MACE-MPA-0 (machine-learned potential) gives SnGeSi10 [Pm] a bulk modulus of 80 GPa.
PET-MAD-S 1.6 (machine-learned potential) gives BiSbSeTe2 [Cm] a bulk modulus of 20 GPa.
MACE-MPA-0 (machine-learned potential) predicts that MgZnGa4O8 [F-43m] has a bulk modulus of 164 GPa.
MACE-MPA-0+D3(BJ) (machine-learned potential) predicts that W2MoS5Se [Cm] has a bulk modulus of 70 GPa.
DFT-PBE gives GaAl3N3P [P3m1] a bulk modulus of 141 GPa.
DFT (r2SCAN) predicts that K4CdAsP [R3m] has a bulk modulus of 17 GPa.
DFT-PBEsol predicts that altaite (PbTe) has a bulk modulus of 45 GPa. When it is measured, the bulk modulus is 41.1 GPa (single crystal, 303.2 K, from single-crystal elastic constants).
PET-OMat-S (machine-learned potential) predicts that Ga4AlAs5 [Cm] has a bulk modulus of 61 GPa.
PET-MAD-S 1.6+D3(BJ) (machine-learned potential) predicts that ordered Cs0.5K0.5Br [R-3m] has a bulk modulus of 14 GPa.
PET-OMat-S (machine-learned potential) gives platinum palladium germanide (PtPdGe) [P-62m] a bulk modulus of 169 GPa.
PET-OMAD-S (machine-learned potential) gives rhenium chromium molybdenum oxide (Re2CrMoO12) [I4/mmm] a bulk modulus of 223 GPa.
PET-MAD-S 1.6 (machine-learned potential) predicts that BaSiGe [I4_1md] has a bulk modulus of 42 GPa.